Simulation summary

amorphous SiO2 of ordinary density, built by bond switching, reaction Si-O + HCl → Si-Cl + H-O of one molecule with one Si-O bond, at one 1.61 Å bond picked as typical, with the attacked Si bonded to 4 O, and the leaving O to 2 Si at an angle of 146° to the bond, in the product
functional: r2SCAN+rVV10
remark: the glass is a bond-switching model; the attacked bond doesn't fully break
Si(attacked)–O(leaving) distance: 2.09 Å
r(Si_attacked–Cl_molecule): 2.08 Å
distance between the Cl of the molecule and the transferred H: 3.52 Å
separation between the departing oxygen and the hydrogen being transferred: 0.97 Å

a-La2Si2O7, reaction Si-O + HCl → Si-Cl + H-O of one molecule with one Si-O bond, at one 1.63 Å bond picked for a low product, with the attacked Si bonded to 4 O, and the leaving O to 1 Si and 3 La at angles of 86°, 89° and 155° to the bond, in the product
functional: r2SCAN+rVV10
remark: a learned potential made the glass; other bonds change too; the molecule falls apart with no barrier
Si(attacked)–O(leaving) distance: 3.53 Å
r(Si_attacked–Cl_molecule): 2.13 Å
distance between the Cl of the molecule and the transferred H: 2.83 Å
separation between the departing oxygen and the hydrogen being transferred: 0.97 Å